Formula; Space group; Case; Functional; Result
TiV2C2; -; (11-20)-oriented film, thickness: approx. 7 Å, indexing: ordered cell, substitution: Mo for outermost Ti; HSE06; calculated energy band gap 0.0 eV
MgCdZn3Te5; R3m; (11-20) surface plane, 8.8 Å thick film; r2SCAN; "mean distance to the closest neighbouring atom 2.641 Å; slab thickness between the outermost nuclei 7.528 Å; minimum distance between any two atoms 2.585 Å"
MnFe11Ir4; Pm-3m; -; PBEsol; calculated energy band gap 0.0 eV
AgAlO2; I-42d; (110) surface, 8.7 Å film; r²SCAN+D3(BJ); EA 4.5 eV